Simulation summary

ZrRu (B2) with Ru richness of 0.5 | Quantum ESPRESSO (PBE, unrelaxed) | mean surface energy: 2.08 J m-2 | contribution of {100} facets to the total surface area: 21.7 % | mean work function ⟨φ⟩: 3.36 eV
TaMo (B2) at Mo richness 0.95 | VASP (PBEsol) | mean surface energy: 3.05 J m-2 | contribution of {100} facets to the total surface area: 13.2 % | dominant facet fraction: 64.4 % | workfunction spread: 309 meV